| Crystal | Space group | System | Theory | Remark | ²⁵Mg Fermi contact term a_iso [MHz] | Axial component b of the ²⁵Mg hyperfine tensor (A∥ = A_iso + 2b) [MHz] |
|---|---|---|---|---|---|---|
| rock-salt magnesium monoxide | - | Hf on the Mg site, charge 0, spin 1, about C2h symmetry, nucleus: Mg with 6 O at 2.10 to 2.18 Å, 2.95 Å from the atom with the most spin, mean of 2 alike | r²SCAN on HSE06 geometries | the isotropic part lacks core polarization | -2.90 | -0.35 |
| 4H-carborundum | - | Mg on the Si site complexed with Mg on the Si site, 4H polytype, charge 0, spin 2, on the hexagonal site of Si and the quasi-cubic site of Si, about C1 symmetry, nucleus: Mg with 4 C at 2.05 to 2.15 Å, part of the defect, 2.09 Å from the atom with the most spin | HSE | a state with opposed spins is lower; the ground state is unsure; the isotropic part lacks core polarization | 3.10 | -0.69 |
| HfO2 | Pca21 | Mg on Hf's site next to interstitial H, charge 0, spin 1/2, about C1 symmetry, nucleus: Mg with 7 O at 2.05 to 2.41 Å and 1 H at 2.16 Å, part of the defect, 2.1 Å from the atom with the most spin | HSE | this charge is never the stable one; the electron may be partly the host's own; the isotropic part lacks core polarization | 2.81 | -0.24 |